Calculated properties

Crystal	System	Method	Remark	Passivation reaction energy (negative if exothermic) exchanging atoms with α-rhombohedral B and Si (Fermi level at mid-gap of Si) [eV]
Si dangling bond (backed by three O) with B in place of the Si near the interface of nitrided SiO2 on Si(001)	in the amorphous SiO₂, 5.9 Å away from interface 1	HSE	one site in one model; not checked against measurements	-1.26